Calculated properties

MgAlON [No. 29]
functional: HSE06
ΔE$_f$: -2.08 eV per atom

HfNF [P21/c], temperature: 300, mass of: Hf, mass: 91.2
functional: Boltzmann equation in the hybrid HSE06, with Hf's mass set to 91.2
direction-averaged lattice thermal conductivity κ$_{lat}$ at room temperature from the HSE06 phonon BTE with one element's atomic mass altered: 4.75 W/m-K
maximum directional κ$_{lat}$ at room temperature from the phonon BTE with HSE06 force constants and an artificial mass for one element: 6.30 W/m-K
HSE06 Boltzmann-transport lattice thermal conductivity κ$_l$ along the poorest-conducting direction at room temperature after mass substitution on one element: 2.83 W/m-K
lattice thermal conductivity anisotropy ratio κ$_{max}$/κ$_{min}$ at room temperature (BTE, HSE06, one element's mass changed): 2.23
average κ$_L$ without isotope scattering at room temperature (HSE06 BTE, one element's mass modified): 4.76 W/m-K
mean relative phonon linewidth at room temperature (BTE, HSE06, one element's mass changed): 3.62 %

scandium iron silicide (Sc$_2$Fe$_3$Si) [No. 194]
functional: r²SCAN
computed E$_g$: 0.00 eV

protactinium vanadium oxide (PaVO$_5$) [No. 15]
functional: r²SCAN
ΔE$_f$: -3.19 eV per atom

KSbS2 [P21/c], (100) surface
functional: r2SCAN+rVV10
surface energy per unit area: 0.27 J/m²

La-Mg-Ni compound LaMg$_2$Ni$_9$ [No. 166]
functional: r²SCAN
spectral width of the hyperbolic region: 0.00 eV
C* (CIE L*C*h): 4
lightness index L*: 83.2
a*: -1
b*: 3
minimum ħω_p over polarizations: 2.75 eV

yttrium aluminum nitride (YAl$_2$N$_3$) [No. 36]
functional: r²SCAN
total magnetic moment per atom: 0.00 μB/atom

B4 magnesium selenide
functional: r2SCAN+rVV10
phonon thermal conductivity κ$_{ph}$ in the direction where it is highest, from the Boltzmann equation with r2SCAN at room temperature: 25.89 W/m-K

Cu3PS4 [Pmn21]
functional: an optimally tuned hybrid with spin-orbit coupling
computed E$_g$: 2.36 eV

gold indium oxide (AuInO$_2$) [No. 194]
functional: HSE06
computed E$_g$: 1.05 eV

Hf-Cu-Cd compound HfCuCd$_2$ [No. 139]
functional: r²SCAN
ΔE$_f$: -0.06 eV per atom

yttrium bismuth telluride (Y$_5$BiTe$_4$) [No. 71]
functional: r2SCAN+rVV10
modulus of rigidity: 29 GPa
E: 77 GPa

LaZrSbO$_6$ [No. 33]
functional: r2SCANh
ΔE$_f$: -2.99 eV per atom

Ti-Cu compound TiCu$_5$ [No. 216], (110)-oriented surface
functional: r²SCAN
workfunction: 4.36 eV

Ag-Al compound Ag$_3$Al [No. 194]
functional: r²SCAN
ΔE$_f$: -0.03 eV per atom

Sc$_3$Sb$_2$Se [No. 71]
functional: r2SCAN+rVV10
electron mean free path–resistivity product λρ_0: 22.1 10⁻¹⁶ Ω m²
resistivity–mean free path product along the most favorable axis: 20.7 10⁻¹⁶ Ω m²
resistivity–mean free path product along the least favorable axis: 23.4 10⁻¹⁶ Ω m²
spin polarization P of the electric current (P < 0 for minority spin): 0.00 %